First-principles data

With PBEsol, we obtain for a 2D slab of PbCl2 (remark: without LO-TO splitting) a highest zone-center phonon of 186 cm-1. Calculations on Mn2NiO3 (P-3m1) with HSEsol yield a magnetic moment of 0.0 μB/atom. Calculations on ordered Sn0.5Ge0.5S0.25Se0.75 (Pm) with rev-vdW-DF2 yield a hole mass (harmonic mean over directions) of 0.235 m_e. With PBEsol, we obtain for Ga4PSb3 (Pmm2) a volume of 26 Å³/atom. Calculations on CdSeO4 (Cmcm) (uniaxially strained by +2.25% along [100]) with SevenNet-l3i5 (machine-learned potential) yield an energy relative to the unstrained cell of 1.909 meV/atom and a uniaxial stress, positive in tension of 1.769 GPa. Calculations on In2GaP3 (P3m1) with GFN1-xTB (tight binding) yield a volume of 25 Å³/atom. Calculations on AlLuO3 (P3m1) with MACE-MPA-0 (machine-learned potential) yield a volume of 12 Å³/atom. Calculations on AlCu (P4/mmm) with r2SCAN+rVV10 yield a formation energy of -0.2 eV/atom. When AlCu (C2/m) is measured, the formation enthalpy is -9.8 kcal/mol (298 K).